{"compound": "Mg2CoIr5B2", "space_group": "P4/mbm", "method": "r²SCAN", "lattice vibrational free energy at 50 K [meV per atom]": 45, "lattice vibrational free energy at 100 K [meV per atom]": 42, "lattice vibrational free energy at 200 K [meV per atom]": 27, "lattice vibrational free energy at 298 K [meV per atom]": 3, "lattice vibrational free energy at 600 K [meV per atom]": -112, "lattice vibrational free energy at 1000 K [meV per atom]": -322}
{"compound": "OsTe₂", "space_group": "Pnnm, #58", "system": "at 600 K", "method": "r²SCAN", "ω at 50% κ_ph accumulation [cm-1]": 83, "ω at 90% κ_ph accumulation [cm-1]": 142}
{"compound": "C2H6AlBr3Te", "space_group": "Pbcm", "method": "r2SCAN+rVV10", "lattice vibrational free energy at 50 K [meV per atom]": 164, "lattice vibrational free energy at 100 K [meV per atom]": 160, "lattice vibrational free energy at 200 K [meV per atom]": 145, "lattice vibrational free energy at 298 K [meV per atom]": 124, "lattice vibrational free energy at 600 K [meV per atom]": 31, "lattice vibrational free energy at 1000 K [meV per atom]": -134}
{"compound": "GdCu2O4", "space_group": "C2/c", "system": "at 300 K", "method": "r²SCAN", "3rd-order/2nd-order force ratio in percent for thermal displacements with classical statistics": 17, "four-phonon scattering as a percentage of all scattering of heat-carrying phonons": 3, "coherence contribution to lattice thermal conductivity in percent": 2}
{"compound": "ordered Cd₀.₅Zn₀.₅Te", "space_group": "I-42d, #122", "system": "p-type transport", "method": "HSE06 + spin-orbit coupling", "Seebeck coefficient (1e+18 cm⁻³ doping, 900 K) [μV/K]": 611, "Seebeck coefficient (1e+19 cm⁻³ doping, 900 K) [μV/K]": 414, "Seebeck coefficient (1e+20 cm⁻³ doping, 900 K) [μV/K]": 224, "Seebeck coefficient (1e+21 cm⁻³ doping, 900 K) [μV/K]": 85}
{"compound": "Pd₂₃Pt₆Sb", "space_group": "I4/mmm, #139", "method": "r²SCAN", "volume magnetization μ_0M [T]": 0.21, "spin polarisation at the Fermi level [%]": -29}
{"compound": "La2ZrO5", "space_group": "Pnma", "method": "r²SCAN", "specific heat at constant volume at 298 K [J g⁻¹ K⁻¹]": 0.367}
{"compound": "BaZr₄(AsO₄)₆", "space_group": "R-3, #148", "method": "r²SCAN", "maximum polar-mode LO frequency ω_LO [cm-1]": 1027}
{"compound": "NaBaIrH6", "space_group": "F-43m", "system": "electrons", "method": "r2SCAN + spin-orbit coupling", "Seebeck coefficient (1e+18 cm⁻³ doping, 600 K) [μV/K]": -628, "Seebeck coefficient (1e+19 cm⁻³ doping, 600 K) [μV/K]": -430, "Seebeck coefficient (1e+20 cm⁻³ doping, 600 K) [μV/K]": -238, "Seebeck coefficient (1e+21 cm⁻³ doping, 600 K) [μV/K]": -83}
{"compound": "ZrRhSn", "space_group": "P-62c, #190", "method": "r²SCAN", "remark": "without LO-TO splitting", "highest phonon wavenumber at q = 0 (without LO–TO splitting) [cm-1]": 247}
{"compound": "TlV₃O₆(SeO₃)₂", "space_group": "P6₃, #173", "method": "r²SCAN", "C11 [GPa]": 97.7, "C12 [GPa]": 45.8, "C13 [GPa]": 12.1, "C33 [GPa]": 33.1, "C44 [GPa]": 16.3}
{"compound": "CdZn4Te5", "space_group": "P3m1", "system": "at 300 K", "method": "r2SCAN+rVV10", "median free path of the heat carriers [nm]": 91, "median phonon group velocity (heat-carrying modes) [km s⁻¹]": 1.7, "τ_median of heat-conducting phonons [ps]": 51}